Q: What does DFT (PBE) give for the (311) surface of AuGe2 (space group Fm-3m) (9.3 Å film)?
A: The electron work function is 4.43 eV.

Q: What does DFT (PBE) give for the (11-20) surface of NiCdZnSn (space group #156) (t$_{film}$ = 6.3 Å) (remark: doubtful)?
A: The density of states N(E) averaged over approximately E$_{F}$ ± 0.2 eV is 0.569 states/eV per atom.

Q: What does PBE+D3(BJ) give for a 2D form of NbW$_{2}$S$_{5}$Se (space group #8) (2L)?
A: The density of states N(E) averaged over approximately E$_{F}$ ± 0.2 eV is 0.410 states/eV per atom.

Task: estimate the PBE+D3(BJ) result for VPt$_{3}$Se$_{8}$ (space group #164).
Answer: formation enthalpy -0.40 eV/atom

Task: estimate the SevenNet-0 (machine-learned potential) result for Al$_{2}$CTe (space group #160).
Answer: volume 19.3 Å³ per atom

Q: What does PBE+D3(BJ) give for a 2D form of WMoS$_{2}$Te$_{2}$ (space group #8) (3L)?
A: The cleaving energy is 0.84 J m⁻².

Q: What does DFT (r2SCAN) give for GaAl$_{5}$ (space group #12) (remark: doubtful: it includes the strain energy of another functional's geometry)?
A: The formation enthalpy is 0.03 eV/atom.

Q: What does DFT (PBEsol) give for TaNbP2 (space group P-6m2)?
A: The density of states N(E) averaged over approximately E$_{F}$ ± 0.4 eV is 0.534 states/eV per atom.

Task: estimate the rev-vdW-DF2 result for Bi incorporated on the Te sublattice (site 1 of 4) in WMo$_{3}$Se$_{4}$Te$_{4}$ (space group #156) (1 in every 16 substituted).
Answer: calculated widest band gap in the vicinity of the Fermi level 0.326 eV and calculated E$_{LUMO}$ − E$_{HOMO}$ 0.000 eV

Task: estimate the DFT (r2SCAN) result for the (100) surface of Y$_{2}$Sc$_{2}$InN$_{5}$ (space group #12) (t$_{film}$ = 14.3 Å).
Answer: electron work function 3.33 eV

Q: What does DFT (PBE) give for the (001) surface of In$_{2}$B (space group #58) (t$_{film}$ = 5.7 Å)?
A: The specific surface energy is 0.63 J m⁻².

Q: What does MACE-MPA-0 (machine-learned potential) give for Sr$_{2}$TiSnO$_{6}$ (space group #87)?
A: The formation enthalpy is -2.83 eV/atom.

Task: estimate the DFT (PBE) result for the neutral Ir self-interstitial in IrNi$_{3}$Si$_{4}$ (space group #6) (simulation box of 32 atoms).
Answer: density of states N(E) averaged over approximately E$_{F}$ ± 0.4 eV 0.292 states/eV per atom

Task: estimate the DFT (PBEsol) result for a neutral missing Y atom in YIn$_{3}$N$_{4}$ (space group #221) (simulation box of 32 atoms).
Answer: density of states N(E) averaged over approximately E$_{F}$ ± 0.4 eV 0.566 states/eV per atom

Task: estimate the r2SCAN+rVV10 result for Pt (space group Fm-3m) (remark: doubtful).
Answer: density of states N(E) averaged over approximately E$_{F}$ ± 0.4 eV 1.441 states/eV per atom

Task: estimate the HSEsol result for a sheet of HfSnS4 (space group P2/m) (2 layers).
Answer: calculated minimum direct energy gap 1.772 eV